Calculated properties

* Sc5SnTe5 (space group C2/m), (100) facet, 6.1 Å slab: DFT (r2SCAN) surface energy 1.1 J/m2
* HgZn2S3 (space group P21): DFT (r2SCAN) formation energy -0.7 eV/atom
* LaRh2Zn5 (space group Immm): DFT (r2SCAN) formation energy -0.4 eV/atom
* HfCr3Zn2N2 (space group Cm): hybrid DFT (HSE06) largest spin moment on one atom 2.832 μB
* Cr5Ir (space group P4/mmm): optB88-vdW net magnetic moment 0.2 μB/atom
* Zr2VCo3 (space group P63/mmc): DFT (r2SCAN) lattice constant a 5.073 Å, lattice constant c 7.590 Å, density 8.054 g/cm³, mean distance to the nearest neighbour 2.525 Å, shortest distance between two atoms 2.409 Å
* YZr5Zn6 (space group Immm): r2SCAN+SOC density of states within about 0.4 eV of the Fermi level 0.648 states/eV per atom
* InGa4PAs4 (space group R3m), (11-20) facet, 6.0 Å slab: DFT (r2SCAN) ionization energy 5.3 eV
* LaGaSe2 (space group Cmcm), (110) facet, 8.2 Å slab: DFT (r2SCAN) surface energy 0.5 J/m2
* Sr4NiS6 (space group R-3c): hybrid DFT (HSE06) computed band gap 1.1 eV
* InGaZnO4 (space group R3m), (11-20) surface, 8.3 Å film: HSE06+D3(BJ) electron affinity 4.2 eV
* coesite (SiO2), Re_Si center (site 2 of 2), 1-in-8 replacement: DFT (r2SCAN) computed widest gap near the Fermi level 2.912 eV, computed gap between filled and empty levels 1.265 eV; vs experiment: undoped SiO2 (α-quartz, P3121): band gap 8.9 eV